Simulation summary

| Compound | Symmetry | System | Method | Remark | Result |
|---|---|---|---|---|---|
| Rh(CH<sub>2</sub>CHCH<sub>2</sub>)(CH<sub>2</sub>CHCH) on the Al/Rh-terminated (110) surface of RhAl | - | - | rev-vdW-DF2 | this method missed its lab check | formation energy relative to Rh(s), CH<sub>4</sub>(g) and H<sub>2</sub>(g) 5.04 eV |
| Si–Cl bond cleavage by F⁻ in Si(SiH<sub>3</sub>)<sub>3</sub>–Cl (a cluster model of halogen-etched silicon) in aqueous solution | - | microsolvated by 2 extra waters, 1 mol/L etchant, associative route | ωB97M-V/SMD//B3LYP-D4 | this method missed its lab check; no saddle was found, so a constrained structure stands in for it; in ωB97M-V/SMD it lies below a neighboring minimum, so is no barrier from that side | free energy of the Si–F bond-forming transition state TS1 relative to the isolated reactants at 25 °C 23.0 kJ mol⁻¹ |
| decomposition of chemisorbed or physisorbed NiHCl to surface-bound NiCl and H on Al/Ni-terminated NiAl(110) | - | - | rev-vdW-DF2 | this method missed its lab check | activation barrier relative to the adsorbed reactant 0.31 eV |
| Si<sub>3</sub>N<sub>4</sub> | - | Si knock-on, β-Si3N4 structure, bonded to 4 N, 182-atom cell at 0 K, kicked along [0.18 -0.36 0.18 -1], 49° from pointing at a bonded neighbour, on a line that passes 0.8 Å from the Si atom 4.1 Å ahead, one trajectory after a recoil of 67.5 eV | r2SCAN | not checked against measurements | stored defect energy after relaxation 9.49 eV |
| InGaZnO<sub>4</sub> (amorphous, quench rate = 3 K/ps) | - | O atom (bonded to 2 In, 1 Ga and 1 Zn; 3.05 Å from the defect) at an O vacancy (charge 0; the missing O was bonded to 2 In and 1 Zn; nearest metals Zn at 1.6 Å, In at 1.9 Å, In at 1.9 Å, Ga at 3.3 Å and Zn at 3.6 Å) | HSE06 on r2SCAN geometries | such values missed their lab check; a learned potential made the glass | ¹⁷O NMR quadrupolar coupling parameter C_Q 2.84 MHz |
| rutile TiO<sub>2</sub> with 1 Ti replaced by Zr in a supercell of 8 formula units | - | epitaxial (101) film fully strained on RuO<sub>2</sub>, P-1 phase | r2SCAN+rVV10 | not checked against measurements; for one orientation of the dopants | ΔE<sub>strain</sub> relative to the unstrained structure 39.0 meV per formula unit; average in-plane stress σ<sub>avg</sub> (> 0 for tension) -8.6 GPa; imposed in-plane lattice strain via the basal cell edge (+ = tensile) -3.45 %; ε<sub>in</sub>-plane imposed through lattice constant c (tensile strain positive) 3.80 % |
| removal of one iodine atom from an isolated SiCl<sub>2</sub>I molecule to leave SiCl<sub>2</sub> | - | - | ωB97M-V//ωB97X-D3(BJ) | not checked against measurements | bond dissociation energy D_0 1.18 eV |
| gaseous Mn(guan)2 | - | guan: N,N'-diisopropyl-2-dimethylamidoguanidinato | PBE0-D3(BJ) | - | shortest Mn-N distance, centre to ligand 2.108 Å; longest Mn–N distance from central atom to ligand 2.111 Å; q<sub>IAO</sub> of the central Mn 1.29 e; q<sub>Bader</sub>(Mn), central atom 1.39 e |
| wurtzite BeO | - | In dopant on a Be site (In<sub>Be</sub>), q = -1 | PBEsol | from a small supercell, whose images affect the defect strongly | shortest In–O distance around In (×3) 2.11 Å; longitudinal force constant Φ<sub>L</sub>(In–O) for the 3 O atoms nearest to In 10.8 eV/Å²; In–O distance (4th nearest O atom) 2.32 Å; In–O stretching force constant for the 4th nearest O atom 5.0 eV/Å² |
| quartz (SiO<sub>2</sub>) | P3<sub>2</sub>21, no. 154 | Ge–As complex (Ge<sub>Si</sub>–As<sub>Si</sub>), charge +1, atom: As with 4 O at 1.68 Å, part of the defect | HSE06 ΔSCF on r2SCAN geometries | such values missed their lab check | As 3d XPS chemical shift vs. As on the Si site (q = +1) -0.14 eV |
| SiF<sub>3</sub>N(CH<sub>3</sub>)<sub>2</sub> adsorbate on TaSi<sub>2</sub>(10-12), Si-terminated | - | - | r2SCAN+rVV10//rev-vdW-DF2 | the same calculation in rev-vdW-DF2 missed its lab check | energy of adsorption (negative = exothermic) -0.64 eV; formation energy relative to CH<sub>4</sub>(g), NH<sub>3</sub>(g), SiH<sub>4</sub>(g), HF(g) and H<sub>2</sub>(g) -3.30 eV |
| zinc blende AlN with Zr on 6.25% of the cation sites and compensating vacancies on 2.08% of the cation sites | - | stress-free, one quasi-random Al44Zr3N48 cell | r2SCAN+rVV10 | not checked against measurements | relative energy (wurtzite phase = 0) 61.8 meV per formula unit |
| Fe | Im-3m, no. 229 | (110) cleavage, fracture between adjacent planes of atoms initially 1.97 Å apart | PBEsol | - | rigid decohesion energy at an opening of 0.15 Å 0.178 J m⁻²; rigid decohesion energy at an opening of 0.3 Å 0.599 J m⁻²; rigid decohesion energy at an opening of 0.45 Å 1.153 J m⁻²; rigid decohesion energy at an opening of 0.6 Å 1.753 J m⁻²; rigid decohesion energy at an opening of 0.8 Å 2.534 J m⁻²; rigid decohesion energy at an opening of 1.05 Å 3.381 J m⁻² |
| vacancy-compensated Cr-doped Pca2₁ HfO<sub>2</sub>, Cr on 6.25% of cation sites and vacancies on 1.56% of O sites | - | fully relaxed, single Hf<sub>30</sub>Cr<sub>2</sub>O<sub>63</sub> SQS | HSE06 | not checked against measurements | theoretical bandgap energy (counting any defect levels) 4.5 eV |
| SrNi<sub>3</sub>Ge<sub>2</sub> | P6<sub>3</sub>/mmc, no. 194 | - | TASK | not checked against measurements | a-axis ρ₀λ figure of merit in the constant-mean-free-path approximation 9.11 ×10⁻¹⁶ Ω m²; ρ₀λ product along c (constant mean free path approximation) 149 ×10⁻¹⁶ Ω m²; directionally averaged resistivity–mean free path product, constant-λ approximation 13.3 ×10⁻¹⁶ Ω m² |
| bare Mo(110) slab | - | reaction [O]* + MoO2Cl2 → Cl* + [O]MoO2Cl* at a full inhibitor layer of pivalic acid (bound by tBuCOOH → C5H9O* + O* + ½ H2; 2.6 per nm²), A = 1.54 nm², P = 10 Pa | transition-state theory on r2SCAN+rVV10 | not checked against measurements; from a constrained structure, not a true saddle; the product can fall back, so it assumes a further step that takes 1 s; the top may be a constrained point on the way into the layer; with estimated vibrations | common logarithm of the net per-site reaction rate in s⁻¹ at 250 °C, competition from other reactions ignored -1.7; common logarithm of the net per-site reaction rate in s⁻¹ at 400 °C, competition from other reactions ignored -4.5; common logarithm of the net per-site reaction rate in s⁻¹ at 550 °C, competition from other reactions ignored -6.3 |